Simulation summary

We ran PET-MAD-S 1.6 (machine-learned potential) on In2 S1 Y2 (R-3m) ((0001)-plane biaxial strain: +2%, cell clamped out of plane) (remark: without LO-TO splitting) and found that its maximum zone-center phonon frequency (no LO-TO splitting) is 298 cm⁻¹. When Ru1 Ta3 (Immm) is calculated with r2SCAN+D3(BJ)+SOC, the E_form is -0.29 eV atom⁻¹.